Crystal, Space group, Case, Theory, Remark, Result
CH3C(CH2)CH2 adsorbed on Al-terminated NiAl(100), -, -, r2SCAN+rVV10//rev-vdW-DF2, the same calculation in rev-vdW-DF2 missed its lab check, formation energy relative to CH4(g) and H2(g) 2.21 eV
amorphous In-Ga mixed oxide with a molar In-to-Ga ratio of 1:5, -, "In atom (neighbours O at 2.15, 2.18, 2.18 and 2.25 Å; H at 1.68 Å; nearest metal Ga at 2.84 Å; 1.68 Å from the defect) at an O vacancy holding one H (charge -1; as H on metal; the missing O was bonded to 1 In and 2 Ga; nearest metals Ga at 1.4 Å, Ga at 1.6 Å, In at 2.4 Å, Ga at 2.8 Å and Ga at 3.4 Å)", HSE06 ΔSCF on r2SCAN geometries, "not checked against measurements; a learned potential made the glass; metals trap two of the electrons, and in HSE06 such forms are almost never as stable as charge +1; without the cell's charged background, about 0.2 eV higher per unit of positive charge", ΔBE(In 3d) relative to the In mean in the defect-free film -0.28 eV
single Cl-for-O substitution in amorphous-phase In2O3, -, mean over sites, HSE06 (relaxed in HSE06) + transition-state theory with r2SCAN prefactors, a learned potential made the glass; not checked against measurements; a lower hop is often missed; one hop doesn't show how mobile it is, "log10 Γ for the lowest-barrier hop of Cl to another site, Γ in s⁻¹, q = +1, 100 °C -1.2; log10 Γ for the lowest-barrier hop of Cl to another site, Γ in s⁻¹, q = +1, 250 °C 3.0; log10 Γ for the lowest-barrier hop of Cl to another site, Γ in s⁻¹, q = +1, 400 °C 5.3"
hexagonal lanthanum(III) oxide, P-3m1, "pair made of a N-for-O substitution and a Sr-for-La substitution, charge +3, at a 4-fold site of O, C1 but nearly Cs symmetry, local vibrational mode: the 2nd highest of 3, an asymmetric O-N-O stretch", HSE06 at r2SCAN's lattice, "its lab check passed, but had no case like this", harmonic frequency 1004 1/cm
TiC, Fm-3m, Ga on C's site, r2SCAN, not checked against measurements, "Ga impurity formation energy, referenced to bulk Ga and diamond 3.87 eV"
cyclo[CH(O)CHCHCHCHCH]* → cyclo[CCHCH(O)CHCHCH]* + H* on W(110), -, -, rev-vdW-DF2, this method missed its lab check, reaction barrier measured from the adsorbed reactant 0.62 eV
a-In–Ga–Zn–O with cation ratio In:Ga:Zn = 2:3:1, -, "O atom (of a hydroxyl; neighbours Ga at 1.93 Å (which has 4 O), Ga at 2.17 Å (5 O); H at 0.971 Å; 0.97 Å from the defect) at interstitial H (charge +1; as a hydroxyl; nearest metals Ga at 2.4 Å, Ga at 2.7 Å, Ga at 2.7 Å, Ga at 3.4 Å and In at 3.5 Å), 1 eV broadening, energy scale calibrated to ZnO's measured peak", r2SCAN with half a core hole, not checked against measurements; a learned potential made the glass, O K-edge absorption intensity at the top of peak 1 of 3 (as a cross section) 1.69 Mb; absolute height of the 2nd of 3 peaks in the oxygen K-edge absorption spectrum 1.32 Mb; peak absorption cross section σ_peak at the oxygen K edge (3rd peak out of 3) 0.46 Mb
gaseous 1-C4F8, -, name: octafluoro-1-butene, binary-encounter-Bethe (BEB) theory on G0W0 levels//ωB97X-D3(BJ), not checked against measurements, Maxwellian-averaged ionization rate coefficient at an electron temperature of 2 eV 5.8e-17 m³/s; Maxwellian-averaged ionization rate coefficient at an electron temperature of 3 eV 7.1e-16 m³/s; Maxwellian-averaged ionization rate coefficient at an electron temperature of 5 eV 7.3e-15 m³/s; Maxwellian-averaged ionization rate coefficient at an electron temperature of 10 eV 5.8e-14 m³/s
product complex of the gas-phase protolysis Ir(EtCp)(CO)2 + HI → IrI(CO)2 + EtCpH, -, singlet; EtCpH: 1-ethylcyclopentadiene, ωB97X-D3(BJ), -, scissile Ir–C bond distance 2.15 Å; MBO(Ir–C) for the bond broken during the reaction 2.19; scissile H–I bond distance 2.99 Å; MBO(H–I) for the bond broken during the reaction 0.00; r_Ir–I (bond formed during the reaction) 2.68 Å; MBO(Ir–I) for the bond formed during the reaction 0.72
amorphous In-Ga-Zn oxide (In:Ga:Zn = 1:3:6), -, O atom (of those within 4 Å) whose 1s level changes most at an O vacancy holding one H (charge +1), HSE06 on r2SCAN geometries, such values missed their lab check; a learned potential made the glass; some sites include a lasting rearrangement of the glass, "mean absolute ¹⁷O NQCC (C_Q) for the 8 sites with a first coordination shell of 1 Ga and 3 Zn 3.32 MHz; mean abs(C_Q) of ¹⁷O over 3 sites coordinated by 1 In, 1 Ga and 2 Zn 2.66 MHz"
amorphous Ga-Zn mixed oxide with a molar Ga-to-Zn ratio of 1:1, -, "O atom (neighbours Ga at 1.85 Å (which has 4 O), Zn at 1.92 Å (4 O), Zn at 2.04 Å (5 O)), defect-free, quenched sample 2, 1 eV broadening, energy scale calibrated to ZnO's measured peak", r2SCAN with half a core hole, not checked against measurements; a learned potential made the glass, O K-edge absorption intensity at the top of peak 1 of 2 (as a cross section) 1.21 Mb; absolute height of the 2nd of 2 peaks in the oxygen K-edge absorption spectrum 0.58 Mb
surface reaction SiH2Cl2* → SiHCl2* + H* on silicon-terminated tetragonal WSi2(112) precovered with 4.8 CH3/nm², -, 1.24 nm² cell, RPBE//rev-vdW-DF2, "not checked against measurements; the surface itself rearranges; the layer rearranges into a higher form than its reference, and a lower one may exist", ΔrE for separately adsorbed species 0.82 eV